## 4H-silicon carbide, defect pair of the fluorine interstitial and nitrogen replacing carbon, 4H polytype, charge +1, spin 1/2, on the quasi-cubic site of C, about Cs symmetry, nucleus: Si with 4 C at 1.87 to 1.91 Å, 2.44 Å from the atom with the most spin
DD-PBE0 on HSE06 geometries results
remark: this charge is never the stable one; the isotropic part lacks core polarization
A_iso(²⁹Si): -20.8 MHz
²⁹Si anisotropic hyperfine parameter b (with A∥ = a + 2b): -0.21 MHz

## the gas-phase dissociative electron attachment e⁻ + Mo(NtBu)Cl → Mo(NtBu)⁻ + Cl
PBE0-D3(BJ)//ωB97X-D3(BJ) results
remark: not checked against measurements
0 K thermochemical threshold energy: 4.41 eV

## W in Im-3m, in hydrostatic tension
GGA-PBEsol results
remark: past the first instability in r2SCAN
σ_hyd (tensile, mean linear strain 12%): 52.7 GPa
σ_hyd (tensile, mean linear strain 14%): 54.0 GPa
σ_hyd (tensile, mean linear strain 16%): 54.2 GPa
σ_hyd (tensile, mean linear strain 18%): 53.7 GPa
σ_hyd (tensile, mean linear strain 20%): 52.5 GPa

## wurtzite Al0.83Sc0.17N with 33.3% Ga on the cation sublattice, stress-free, Al24Ga16Sc8N48 SQS supercell, one configuration, monodomain
GGA-PBEsol results
remark: not checked against measurements
elastic stiffness coefficient c11 (Voigt notation): 317 GPa
elastic stiffness coefficient c12 (Voigt notation): 138 GPa
elastic stiffness coefficient c13 (Voigt notation): 117 GPa
elastic stiffness coefficient c33 (Voigt notation): 285 GPa
elastic stiffness coefficient c44 (Voigt notation): 90 GPa

## Bi-doped antipolar orthorhombic Pbca Hf0.5Zr0.5O2 with 18.8% Bi on the cation sites and 4.69% charge-compensating O vacancies on the O sites, fully relaxed, single Hf13Zr13Bi6O61 SQS
DFT-LDA results
remark: not checked against measurements
calculated E_gap (counting any defect levels): 2.19 eV

## amorphous InGaZnO4, Ga atom (bonded to 4 O; 3.25 Å from the defect) at interstitial H (charge -1; as a hydroxyl; nearest metals Ga at 2.6 Å, Zn at 2.6 Å, Zn at 2.7 Å, In at 3.0 Å and Ga at 3.2 Å)
HSE06 on r²SCAN geometries results
remark: such values missed their lab check; a learned potential made the glass; it may ionize in a larger cell; metals trap two of the electrons, and in HSE06 such forms are almost never as stable as charge +1; includes a lasting rearrangement of the glass
⁷¹Ga quadrupole coupling constant (C_Q): -27.8 MHz

## amorphous In-Ga-Zn-O (In:Ga:Zn = 2:1:1), O atom (bonded to 4 In; 3.71 Å from the defect) at interstitial H (charge +1; as a hydroxyl; nearest metals In at 2.6 Å, In at 2.8 Å, In at 2.8 Å, In at 3.0 Å and Ga at 3.1 Å)
LAK on r²SCAN geometries results
remark: such values missed their lab check; a learned potential made the glass
¹⁷O C_Q: 3.20 MHz

## a-In2O3, In atom (bonded to 5 O; 2.37 Å from the defect) at an O vacancy holding one H (charge +1; as H on metal; the missing O was bonded to 3 In; nearest metals In at 1.6 Å, In at 2.2 Å, In at 2.4 Å, In at 3.1 Å and In at 3.8 Å)
r2SCAN meta-GGA results
remark: not checked against measurements; a learned potential made the glass; includes a lasting rearrangement of the glass; without the cell's charged background, about 0.2 eV higher per unit of positive charge; with the core hole its sign may differ
In 1s binding energy shift in the initial-state approximation, relative to the In mean in the pristine film: -0.20 eV
initial-state ΔBE(In 1s) vs. the same atom without the defect: 0.04 eV

## adsorbed MoF5 on Mo(321)
detailed balance with unit sticking on RPBE//rev-vdW-DF2 results
remark: the same calculation in rev-vdW-DF2 missed its lab check on binding energies; some starts fell apart, so it may be short-lived
log10(kd/s⁻¹) for desorption at 200 °C: -15.2
log10(kd/s⁻¹) for desorption at 300 °C: -9.3
log10(kd/s⁻¹) for desorption at 400 °C: -5.2

## H atom transfer from adsorbed SiHF3 to the Si-terminated TaSi2(10-12) surface, leaving SiF3*
harmonic transition-state theory on r²SCAN+rVV10//rev-vdW-DF2 results
remark: the same calculation in rev-vdW-DF2 missed its lab check on barriers; no saddle, as the path falls straight to the products
base-10 logarithm of the forward reaction rate constant in s⁻¹ at 200 °C: 13.0
base-10 logarithm of the forward reaction rate constant in s⁻¹ at 300 °C: 13.1
base-10 logarithm of the forward reaction rate constant in s⁻¹ at 400 °C: 13.0
log10 of the reverse rate coefficient in s⁻¹ per surface site at 300 °C, for unit coverages of the reacting species: 7.1
base-10 logarithm of the reactive sticking coefficient at 300 °C: -0.3

## bare TiN(100) surface, surface Ti atom (bonded to 5 N, and to C of the adsorbate; 0.1 Å below the adsorbate-free surface's top heavy atom; one of 2 alike) beside intact adsorbed benzaldehyde, 0.86 nm⁻² coverage
r²SCAN on r²SCAN+rVV10 geometries results
Bader charge on Ti in the ground state: 1.85 e
Bader charge on Ti in the core-hole state, including the charge of the hole: 1.47 e
max–min spread in initial-state Ti 2p3/2 chemical shifts among like atoms: 0.06 eV

## gas-phase reaction Co2(CO)8 → 2 Co(CO)4
RPBE//PBE0-D3(BJ) results
remark: not checked against measurements
reaction enthalpy for dissociation at 298 K: 70.5 kJ/mol

## Ga-Zn-O in the amorphous phase (Ga:Zn at. ratio 2:1), O atom (bonded to 3 Zn; 2.01 Å from the defect) at interstitial H (charge +1; as a hydroxyl; nearest metals Ga at 2.4 Å, Ga at 2.5 Å, Zn at 2.8 Å, Zn at 2.9 Å and Zn at 3.3 Å)
HSE06 on r²SCAN geometries results
remark: such values missed their lab check; a learned potential made the glass; includes a lasting rearrangement of the glass; the sign means little, as η is near 1
¹⁷O C_Q: 2.66 MHz

## adsorbed CH3C(O)NCH2 on Ru(0001)
RPBE//rev-vdW-DF2 results
remark: the same calculation in rev-vdW-DF2 missed its lab check on binding energies
ΔG_ads (harmonic approximation, 200 °C, 10 Pa): -0.06 eV
ΔG_ads (harmonic approximation, 300 °C, 10 Pa): 0.25 eV
ΔG_ads (harmonic approximation, 400 °C, 10 Pa): 0.54 eV

## amorphous SiO2 with 4.1×10¹⁴ OH/cm², reaction O-H* + HfCp(OMe)3 → O-Hf(C5H5)(OMe)2* + MeOH (HfCp(OMe)3 = (cyclopentadienyl)trimethoxohafnium) at a full inhibitor layer of bis(dimethylamino)dimethylsilane (bound by SiMe2(NMe2)2 + H* → SiC4H12N* + C2H7N; 2.1 per nm²), less one molecule per cell,, 1.45 nm² surface unit cell
HSE06-D3(BJ)//r²SCAN+rVV10 results
remark: not checked against measurements; one patch of a glass that a learned potential made; the reference layer relaxed to a lower form; the slab has a lower form
ETS relative to the separated reactants: -0.61 eV
activation barrier from the adsorbed state: 0.34 eV
shift of the transition-state energy by the inhibitor, inhibited less uninhibited surface, each at its best site: 0.55 eV
ΔE, separated reactants → adsorbed products: -0.91 eV
net reaction energy with reactants and products at infinite separation: -0.68 eV

## OH-terminated m-HfO2(-111) (terminal OH: 2.3 nm⁻², bridging OH: 2.3 nm⁻²), O atom (in C8H21HfN2O; bonded to H and Hf, and to Hf of the surface; donating an H bond to O) of the adsorbed product of the step O-Hf(NEt2)3* + H2O → O-Hf(NEt2)2(OH)* + HNEt2 (earlier: Hf(NEt2)4 binds at O-H and loses NEt2 as HNEt2), 0.76 nm⁻² coverage
r²SCAN+rVV10 results
remark: the product may have lower forms
interatomic distance between bonded O and H atoms: 0.97 Å
interatomic distance between bonded O and Hf atoms: 2.06 Å
distance from adsorbate O to the bonded surface Hf atom: 2.19 Å
hydrogen-bond distance from the donated H to the O acceptor: 2.21 Å
height z (z = 0 at the top heavy atom of the adsorbate-free surface): 0.3 Å